Simulation summary

We ran DFT (PBEsol) on Ga3GeCN3 (Pm) (at 4.5 GPa) and found that its theoretical E$_{g}$^dir is 2.159 eV.